Calculated properties

crystal & case & method & remark & isotropic ⁶⁹Ga hyperfine coupling [MHz] & principal ⁶⁹Ga hyperfine value (smallest in size) [MHz] & principal ⁶⁹Ga hyperfine value (middle in size) [MHz] & principal ⁶⁹Ga hyperfine value (largest in size) [MHz] \\
\hline
gallium zinc oxide (amorphous, 1 Ga per 1 Zn) & Ga atom (neighbours O at 1.80, 1.83, 1.91 and 1.96 Å; nearest metal Zn at 2.83 Å; 3.11 Å from the defect) at an O vacancy (charge +1; the missing O was bonded to 1 Ga and 3 Zn; nearest metals Zn at 1.6 Å, Zn at 1.7 Å, Zn at 2.4 Å, Ga at 3.1 Å and Ga at 3.3 Å) & r²SCAN & not checked against measurements; a learned potential made the glass; this method's Ga and In couplings were 30 to 70% too small in two measured radicals; the isotropic part lacks core polarization; this form is never the stable one in HSE06 & 49.3 & 48.5 & 48.7 & 50.7 \\